Simulation summary

- KLiTe [P-6m2], carriers: holes: PBEsol, with the gap widened to HSE06's electronic dielectric constant with a scissor shift to the HSE06 band gap 3.9, static permittivity ε_s (HSE06-corrected band gap) 8.0
- rock salt calcium oxide [Fm-3m], carriers: holes: PBEsol, with the gap widened to HSE06's electronic dielectric constant with a scissor shift to the HSE06 band gap 3.4, static permittivity ε_s (HSE06-corrected band gap) 16.5
- 6H-PbI2 [P3m1]: PBEsol, with the gap widened to HSE06's electronic dielectric constant with a scissor shift to the HSE06 band gap 5.7, static permittivity ε_s (HSE06-corrected band gap) 17.6
- Rb2PtSe2 [Immm], carriers: holes: PBEsol, with the gap widened to HSE06's electronic dielectric constant with a scissor shift to the HSE06 band gap 5.1, static permittivity ε_s (HSE06-corrected band gap) 8.6
- rock salt lithium hydride: PBEsol, with the gap widened to HSE06's electronic dielectric constant with a scissor shift to the HSE06 band gap 3.9, static permittivity ε_s (HSE06-corrected band gap) 13.2
- alpha-magnesium hydride, carriers: holes: PBEsol, with the gap widened to HSE06's electronic dielectric constant with a scissor shift to the HSE06 band gap 3.7, static permittivity ε_s (HSE06-corrected band gap) 10.2
- NaNbSe2 [P63/mmc], carriers: electrons: PBEsol, with the gap widened to HSE06's electronic dielectric constant with a scissor shift to the HSE06 band gap 10.8, static permittivity ε_s (HSE06-corrected band gap) 12.6
- calcium orthotellurate [R3], carriers: electrons: PBEsol, with the gap widened to HSE06's electronic dielectric constant with a scissor shift to the HSE06 band gap 3.2, static permittivity ε_s (HSE06-corrected band gap) 11.4
- β-GaSe [P63/mmc], carriers: electrons: PBEsol, with the gap widened to HSE06's electronic dielectric constant with a scissor shift to the HSE06 band gap 6.5, static permittivity ε_s (HSE06-corrected band gap) 8.6
- rutile germanium dioxide, carriers: electrons: PBEsol, with the gap widened to HSE06's electronic dielectric constant with a scissor shift to the HSE06 band gap 3.9, static permittivity ε_s (HSE06-corrected band gap) 14.0
- RbLiZnO2 [I-4m2]: PBEsol, with the gap widened to HSE06's electronic dielectric constant with a scissor shift to the HSE06 band gap 3.1, static permittivity ε_s (HSE06-corrected band gap) 15.6
- cesium auride [Pm-3m], carriers: holes: PBEsol, with the gap widened to HSE06's electronic dielectric constant with a scissor shift to the HSE06 band gap 5.6, static permittivity ε_s (HSE06-corrected band gap) 9.4
- Na3HTe [Pm-3m], carriers: holes: PBEsol, with the gap widened to HSE06's electronic dielectric constant with a scissor shift to the HSE06 band gap 4.2, static permittivity ε_s (HSE06-corrected band gap) 11.5
- rosiaite-type calcium metaantimonate, carriers: electrons: PBEsol, with the gap widened to HSE06's electronic dielectric constant with a scissor shift to the HSE06 band gap 3.1, static permittivity ε_s (HSE06-corrected band gap) 9.0
- LiMg2AlTe4 [I-4], carriers: holes: PBEsol, with the gap widened to HSE06's electronic dielectric constant with a scissor shift to the HSE06 band gap 5.3, static permittivity ε_s (HSE06-corrected band gap) 7.6
- stibnite (antimony trisulfide), carriers: electrons: PBEsol, with the gap widened to HSE06's electronic dielectric constant with a scissor shift to the HSE06 band gap 11.0, static permittivity ε_s (HSE06-corrected band gap) 66.2
- Pb2TeI2 [P-3m1], carriers: electrons: PBEsol, with the gap widened to HSE06's electronic dielectric constant with a scissor shift to the HSE06 band gap 8.7, static permittivity ε_s (HSE06-corrected band gap) 39.5
- AuCl [P42/ncm], carriers: holes: PBEsol, with the gap widened to HSE06's electronic dielectric constant with a scissor shift to the HSE06 band gap 4.9, static permittivity ε_s (HSE06-corrected band gap) 5.6
- NaBeN [P4/nmm], carriers: electrons: PBEsol, with the gap widened to HSE06's electronic dielectric constant with a scissor shift to the HSE06 band gap 4.1, static permittivity ε_s (HSE06-corrected band gap) 10.2